First-principles data

monoclinic In3Cu2Sr3 in C2/m, monoclinic by r²SCAN → bulk modulus 36 GPa
rhombohedral Ge2S3 in R-3, rhombohedral by optB86b-vdW → energy cost of exfoliation per unit area (ΔE_exf) 18.4 meV/Å²
Y11Ge10 in I4/mmm by r²SCAN → mass density 5.76 g/cm³, energy above the lowest-energy combination of other phases 24 meV per atom, E_coh 4.97 eV atom⁻¹, electronic density of states at the Fermi level N(EF) 0.38 per eV per atom
Ti5ON3 in R3m by r²SCAN → shear modulus G 106 GPa, E 276 GPa
LiV6O7 in R-3m by r²SCAN → net magnetic moment μ 0.00 μ_B/atom
orthorhombic Be3PbO4 in Ama2, orthorhombic, neutral vacant O site by r²SCAN → total magnetic moment change ΔM upon vacancy formation 0.00 μ_B
MgBe3TeSe3 in Pmn21 by HSE06 → theoretical minimum vertical gap between the valence and conduction bands 3.81 eV
Sr2FeO4 in I4/mmm by r²SCAN → shear modulus G 71 GPa, E 179 GPa
HoErOs2B4 in P21/m, (011) surface by r2SCAN+rVV10 → specific surface energy 2.60 J m⁻²
cubic Bi3Li3Te2O12 in Ia-3d, cubic, (211) slab by GGA-PBEsol → specific surface energy 0.97 J m⁻²
monoclinic SrBaC3 in P2_1/m, monoclinic by r2SCAN+rVV10 → mean atomic volume 18.6 A^3/atom
orthorhombic MoNb2K2O6 in Amm2, orthorhombic by G0W0 with spin-orbit coupling → theoretical band gap 1.93 eV
trigonal In2C3N6 in P321, trigonal by r²SCAN → ΔEf -0.01 eV atom⁻¹
K2Sb4O11 in R-3c by r²SCAN → mean atomic volume 12.3 A^3/atom
rhombohedral Zr8NiAs4Te8 in R-3m, rhombohedral, compare: mixture by LDA against the same mixture relaxed again → E(compound) − E(competing-phase mixture) in DFT-LDA 22 meV per atom
monoclinic Ta55Sb8Se10 in C2, monoclinic by r²SCAN → bulk modulus 99 GPa